Within optPBE-vdW, Ni2CuAl [Pmmm] is found to have a S-wave velocity of the polycrystalline material of 2.903 km/s and a Debye temperature (elastic) of 425.5 K.

Ti2Cr2CN3 [R-3m] was studied in DFT (PBEsol), where its S-wave velocity of the polycrystalline material equals 5.243 km/s and its Debye temperature (elastic) equals 839.5 K.

Ta5TiWCo5 [Cm] was studied in MACE-MPA-0 (machine-learned potential) (remark: not the ground state; doubtful: it relaxed to a cell whose proportions differ from the given one's by over 8%), where its S-wave velocity of the polycrystalline material equals 2.024 km/s and its Debye temperature (elastic) equals 278.7 K.

Cd2Mg3ZnO6 [Cm] was studied in MACE-MPA-0 (machine-learned potential), where its S-wave velocity of the polycrystalline material equals 2.598 km/s and its Debye temperature (elastic) equals 365.1 K.

Within MACE-MPA-0 (machine-learned potential), La8Pd2Se2S3O [C2/m] is found to have a S-wave velocity of the polycrystalline material of 2.078 km/s and a Debye temperature (elastic) of 234.3 K.

Within PET-OMat-S (machine-learned potential), ordered Hf0.5Zr1.25Ti0.25CN [C2/m] is found to have a S-wave velocity of the polycrystalline material of 4.306 km/s and a Debye temperature (elastic) of 616.9 K.

Within PET-MAD-S 1.6 (machine-learned potential), ordered Mg0.25Cd0.625Hg0.125S [Fmm2] is found to have a S-wave velocity of the polycrystalline material of 1.888 km/s and a Debye temperature (elastic) of 217.6 K.

Within PET-OMat-S+D3(BJ) (machine-learned potential), Ti4Au4AlTl3 [P-43m] is found to have a S-wave velocity of the polycrystalline material of 1.950 km/s and a Debye temperature (elastic) of 238.6 K.